Simulation summary

LDA gives K3Nb2S11 in C2/c (remark: doubtful: the differences between the cells may be largely numerical noise or rounding) an average electron effective mass of 4.39 m₀.
r²SCAN+D3(BJ) gives W2HfS2Se2Te2 in P3m1, no. 156 an enthalpy of formation of -0.64 eV atom⁻¹.